With PBEsol, we obtain for a Bi-on-Te substitution in ordered CdSe0.75Te0.25 (P4/mmm, no. 123) (substituted fraction x = 1/4) (remark: doubtful) an energy of substitution of 1.19 eV.
With PBE+D3(BJ), we obtain for an As-on-S substitution (next to 3 Nb) in MoNbS4 (P-6m2, no. 187) (substituted fraction x = 1/16) an energy of substitution of 2.24 eV.
With PET-OMAD-S (machine-learned potential), we obtain for Ga substituting for Zn in PdZnAl4 (R-3m) (1 in 4) an energy of substitution of -0.11 eV.
Calculations on a Zr-on-Ta substitution in hexagonal tantalum diboride (1-in-8 doping, with +0.75% equibiaxial strain parallel to (0001)) with PBE yield an energy of substitution of -1.24 eV.